Calculated properties

## Cd2Si3Se7S (space group #1)
DFT (r2SCAN) results
magnetic moment: 0.0 μ_B/atom